elementary step NH* → H* + N* on NH/Rh(211) (9.4 NH nm⁻² preadsorbed), slab cell with a surface area of 1.07 nm² / optB88-vdW//rev-vdW-DF2 (remark: the same calculation in rev-vdW-DF2 missed its lab check on clean surfaces' barriers) / activation energy from the adsorbed reactant 0.87 eV / coverage-induced shift of the transition-state energy from its clean-surface value, both relative to the gas phase 1.08 eV
α-cristobalite SiO2(101) with 4.9 single silanols per nm², band of the symmetric C-H stretch of CH3 bonded to Si (2 modes per cell) at the reacting site after the step O-H* + SiMe3(NEt2) → O-SiMe2(NEt2)* + CH4, 1.6 nm² cell / rev-vdW-DF2 (remark: not checked against measurements; the product may have lower forms) / infrared band strength per cell for out-of-plane polarisation 5.9 km/mol
product complex for the gas-phase ligand-exchange reaction WOF$_4$ + Al(C$_2$H$_5$)$_3$ → WO(C$_2$H$_5$)F$_3$ + Al(C$_2$H$_5$)$_2$F, multiplicity: singlet / PBE0-D3(BJ)//ωB97X-D3(BJ) (remark: not checked against measurements) / 298 K enthalpy referenced to the isolated reactants -168.5 kJ/mol
splitting of H$_2$* into 2 H* on Si-terminated Mo$_3$Si(110) with Si precoverage of 8.9 per nm², slab cell with a surface area of 1.35 nm² / r²SCAN+rVV10//rev-vdW-DF2 (remark: not checked against measurements) / reaction energy with each species adsorbed separately -1.06 eV